Calculated properties

| Crystal | Symmetry | System | Theory | Remark | Result |
|---|---|---|---|---|---|
| orthorhombic HfSi | Pnma, orthorhombic | interstitial Si (Si_{i}) | r2SCAN | not checked against measurements | migration volume ΔV_m (∥ a) 5.1 Å^3; ν_0 (Vineyard), a-axis hop 2.5 THz; imaginary mode frequency at the transition state (absolute value), hop along a 2.3 THz |
| HfSi2 | Cmcm | interstitial Hf | r2SCAN | not checked against measurements; its lowest form is Hf on Si's site plus Si interstitial; a lower path may exist | activation volume of migration along the c axis -2.5 Å^3; harmonic TST attempt frequency (Vineyard) for hops along c 49 THz; magnitude of the imaginary frequency at the saddle point along c 1.5 THz |
| orthorhombic RhSi | Pnma, orthorhombic | interstitial Rh (Rh_{i}) | r2SCAN | not checked against measurements; a lower path may exist | activation volume of migration along the c axis 3.2 Å^3; harmonic TST attempt frequency (Vineyard) for hops along c 59 THz; magnitude of the imaginary frequency at the saddle point along c 2.6 THz |
| HfAl | Cmcm | Al on Hf's site paired with one Hf vacancy | r2SCAN | not checked against measurements; its lowest form is Al vacancy plus 2 × Al on Hf's site; a lower path may exist | migration volume ΔV_m (∥ a) 7.1 Å^3; ν_0 (Vineyard), a-axis hop 1.5 THz; imaginary mode frequency at the transition state (absolute value), hop along a 1.6 THz |
| orthorhombic IrSi | Pnma, orthorhombic | interstitial Ir (Ir_{i}) | r2SCAN | not checked against measurements; the perfect crystal would probably distort at 0 K; the crystal distorts easily, so it may depend on the cell | migration volume ΔV_m along [010] -1.6 Å^3; effective attempt frequency ν* from the Vineyard formula, b direction 5.3 THz; absolute value of the imaginary vibrational frequency of the transition state for the hop along b 1.4 THz |
| orthorhombic Ni5Al3 | Cmmm, orthorhombic | Ni vacancy defect (v_{Ni}), axes labelled so that a is shorter than b | r2SCAN | not checked against measurements | migration volume ΔV_m (∥ a) 2.2 Å^3; ν_0 (Vineyard), a-axis hop 12 THz; imaginary mode frequency at the transition state (absolute value), hop along a 4.0 THz |
| orthorhombic ZrSi2 | Cmcm, orthorhombic | substitutional Zr on the Si sublattice paired with a single Si vacancy | r2SCAN | not checked against measurements; a lower path may exist | migration volume ΔV_m along [010] 1.4 Å^3; effective attempt frequency ν* from the Vineyard formula, b direction 9.9 THz; absolute value of the imaginary vibrational frequency of the transition state for the hop along b 1.9 THz |
| cubic PtAl2 | Fm-3m, cubic | Pt vacancy defect (v_{Pt}) | r2SCAN | not checked against measurements; a lower path may exist | activation volume for migration 6.0 Å^3; effective attempt frequency ν* from the Vineyard formula 2.4 THz; imaginary mode frequency at the transition state (absolute value) 2.4 THz |
| tetragonal Ta2Si | I4/mcm, tetragonal | interstitial Si (Si_{i}) | r2SCAN | not checked against measurements | activation volume of migration along the c axis 1.9 Å^3; harmonic TST attempt frequency (Vineyard) for hops along c 13 THz; magnitude of the imaginary frequency at the saddle point along c 3.9 THz |
| Mo5Si3 | I4/mcm | Si vacancy | r2SCAN | not checked against measurements | activation volume of migration along the c axis 2.6 Å^3; harmonic TST attempt frequency (Vineyard) for hops along c 2.6 THz; magnitude of the imaginary frequency at the saddle point along c 5.3 THz |
| trigonal Pd2Al3 | P-3m1, trigonal | Al vacancy defect (v_{Al}) | r2SCAN | not checked against measurements | activation volume of migration along the c axis 5.0 Å^3; harmonic TST attempt frequency (Vineyard) for hops along c 20 THz; magnitude of the imaginary frequency at the saddle point along c 4.2 THz |
| CaSi | Cmcm | Ca on Si's site paired with one Si vacancy | r2SCAN | not checked against measurements; uses lower magnetic states in which it wasn't relaxed | activation volume of migration along the c axis 6.6 Å^3; harmonic TST attempt frequency (Vineyard) for hops along c 40 THz; magnitude of the imaginary frequency at the saddle point along c 4.9 THz |
| monoclinic AuAl | P2_1/m, monoclinic | substitutional Au on the Al sublattice paired with a single Al vacancy, beta = 92° | r2SCAN | not checked against measurements; a lower path may exist | activation volume of migration across (001) 6.3 Å^3; Vineyard jump attempt frequency through the (001) plane 6.1 THz; ν_imag at the saddle point, in magnitude, across (001) 1.3 THz |
| ZrAl | Cmcm | Zr vacancy | r2SCAN | not checked against measurements; its lowest form is Al vacancy plus Al on Zr's site; uses lower magnetic states in which it wasn't relaxed | activation volume of migration along the c axis 8.8 Å^3; harmonic TST attempt frequency (Vineyard) for hops along c 1.1 THz; magnitude of the imaginary frequency at the saddle point along c 2.0 THz |
| orthorhombic ScSi | Cmcm, orthorhombic | Sc vacancy defect (v_{Sc}) | r2SCAN | not checked against measurements | migration volume ΔV_m (∥ a) 5.8 Å^3; ν_0 (Vineyard), a-axis hop 16 THz; imaginary mode frequency at the transition state (absolute value), hop along a 3.9 THz |
| orthorhombic LuSi | Cmcm, orthorhombic | Lu vacancy defect (v_{Lu}) | r2SCAN | not checked against measurements | migration volume ΔV_m (∥ a) 5.9 Å^3; ν_0 (Vineyard), a-axis hop 8.9 THz; imaginary mode frequency at the transition state (absolute value), hop along a 2.0 THz |